{"formula": "nickel zinc oxide (NiZn2O4)", "sg": "Imma, no. 74", "xc": "HSE06", "remark": "doubtful", "computed band gap [eV]": 0.8}
{"formula": "Li5HF4", "sg": "R-3m, no. 166", "xc": "HSE06", "computed band gap [eV]": 6.5}
{"formula": "intermetallic Ag7In", "sg": "Fm-3m, no. 225", "xc": "HSE06", "computed band gap [eV]": 0.0}
{"formula": "intermetallic MnCdAl2", "sg": "I4/mmm, no. 139", "xc": "HSE06", "remark": "not the ground state", "computed band gap [eV]": 0.0}